GGA-PBEsol predicts that the band of the wag of CH2 bonded to two C (one mode per cell) at the reacting site after the step N-H* + Si(nPr)(OMe)3 → N-Si(nPr)(OMe)2* + MeOH on β-Si₃N₄(0001) with surface densities of 6.0 nm⁻² for NH₂ and 6.0 nm⁻² for NH (supercell cross-section 1.5 nm²) (remark: not checked against measurements; the product may have lower forms) has an infrared intensity (per cell, field normal to the surface) of 1.8 km/mol.
rev-vdW-DF2 gives the band of the Si-O stretch of OH bonded to Si (mixed with the bend of OH bonded to Si; motion of the slab's own bonds; 5 modes per cell) at the reacting site before the step O-H* + HfCp(NMe2)3 → O-Hf(NMe2)3* + CpH on α-cristobalite SiO2(101) with 4.9 single silanols per nm² (1.6 nm² cell) (remark: not checked against measurements) an infrared intensity (per cell, field normal to the surface) of 320 km/mol.
r2SCAN+rVV10 predicts that the band of the antisymmetric Ge-H stretch of GeH3 bonded to Si (2 modes per cell) at the reacting site after the step Ge2H6(g) → GeH3* + GeH3* (at two top atoms that face each other across a trough (bare Si and bare Si)) on otherwise hydrogen-covered silicon (110) face (supercell cross-section 1.3 nm²) (remark: not checked against measurements; the product may have lower forms) has an infrared intensity (per cell, field normal to the surface) of 1.7 km/mol.
rev-vdW-DF2 predicts that the band of the symmetric Hf-O stretch of OH bonded to two Hf (mixed with the Hf-O stretch of OH bonded to Hf; one mode per cell) at the reacting site before the step O-H* + MoO2Cl2 → O-MoO2Cl* + HCl on amorphous HfO2 with 6.7 OH per nm² (1.2 nm² cell) (remark: not checked against measurements; one small patch, and a learned potential made the glass; less sure, as it couples to atoms that were held) has an infrared intensity (per cell, field normal to the surface) of 21 km/mol.
r2SCAN+rVV10 predicts that the band of the Cu-S stretch of S bonded to C and two Cu (mixed with the skeletal bend at S bonded to C and two Cu; skeletal bend at CH2 bonded to C and S; one mode per cell) at the reacting site after the step EtSH → SEt* + H* (EtSH dissociates at a bond to H) on bare Cu(111) surface (supercell cross-section 0.9 nm²) (remark: not checked against measurements; the product may have lower forms) has an infrared intensity (per cell, field normal to the surface) of 1.2 km/mol.
r2SCAN+rVV10 predicts that the band of the symmetric Ru-C stretch of CH2 bonded to C and three Ru (mixed with the skeletal bend at Ru bonded to C and 9 Ru; one mode per cell) at the reacting site before the step Et* → CH2=CH2* + H* (earlier: Et is adsorbed alone) on bare Ru(0001) (1.0 nm² cell) (remark: not checked against measurements) has an infrared intensity (per cell, field normal to the surface) of 0.3 km/mol.
GGA-PBEsol predicts that the band of the rock of SH2 bonded to Zn (mixed with the wag of SH2 bonded to Zn; 3 modes per cell) at the reacting site before the step S-H* + SiMe3(NMe2) → S-SiMe3* + HNMe2 on zinc-blende ZnS(110) with 1 ML of H₂S (one per surface Zn), one-third dissociated into SH and H (supercell cross-section 1.2 nm²) (remark: not checked against measurements; rough, from few k-points) has an infrared intensity (per cell, summed over both in-plane directions) of 65 km/mol.
GGA-PBEsol predicts that the band of the symmetric C-H stretch of CH3 bonded to three Mo (one mode per cell) at the reacting site after the step AlMe2(OiPr) → AlMe(OiPr)* + Me* on bare Mo(110) surface (supercell cross-section 1.1 nm²) (remark: not checked against measurements; the product may have lower forms) has an infrared intensity (per cell, field normal to the surface) of 0.6 km/mol.